Calculated properties

amorphous HfO$_2$ surface at a coverage of 6.7 F atoms per nm², C atom (bonded to 2 C and O) of intact adsorbed hexafluoroacetylacetone (enol), 0.84 nm⁻² coverage by PBEsol ΔSCF on r2SCAN+rVV10 geometries (remark: not checked against measurements; one small patch, and a learned potential made the glass; the surface is metastable, as it has a lower form; a bond of the surface opens) → C 1s ΔBE (ref. C in gas-phase hfacH, bonded to O and 2 C, bonds to non-H atoms 1.23, 1.43 and 1.54 Å) -1.66 eV
C (Fd-3m), Re on C's site, charge -1, atom: C with 3 C at 1.50 Å and 1 Re at 1.84 Å, 1.8 Å from the defect by r2SCAN ΔSCF (remark: such values missed their lab check; one k-point can split like atoms by about 0.3 eV) → C 1s core-level binding energy shift from the defect-free crystal -2.68 eV, initial-state C 1s binding-energy shift with respect to the pristine crystal -2.54 eV, screening contribution to the C 1s binding-energy shift with respect to the pristine crystal -0.14 eV
structurally distorted (100)-oriented cubic TaN with a bare surface, C atom (in C12H30N4W; bonded to 3 H and N; one of 4 alike) of reacted W(NtBu)2(NMe2)2 (split into C10H24N3W (on N and Ta) and C2H6N (on Ta)), 0.65 nm⁻² coverage by PBEsol ΔSCF on r2SCAN+rVV10 geometries (remark: not checked against measurements; the thin slab distorts; the surface is metastable, as it has a lower form; the slab is probably too thin, so it may be 0.4 eV off; other products may be lower) → core-level C 1s binding-energy shift (relative to C bonded to 3 H and N in gaseous W(NtBu)2(NMe2)2, after adding the adsorbate-free surface's work function) -1.62 eV
Ir(111) slab with a p(2×2) array of O adatoms in threefold fcc positions (¼ monolayer), C atom (in C7H9; bonded to H and 2 C; C-C 1.39 to 1.40 Å) of the adsorbed product of the step Ru(EtCp)2 → Ru(EtCp)* + EtCp*, 0.98 nm⁻² coverage by PBEsol ΔSCF on r2SCAN+rVV10 geometries (remark: not checked against measurements; the product may have lower forms) → core-level C 1s binding-energy shift (relative to C bonded to H, 2 C and Ru in gaseous Ru(EtCp)2, the lower in binding energy of 2 such, after adding the adsorbate-free surface's work function) -0.34 eV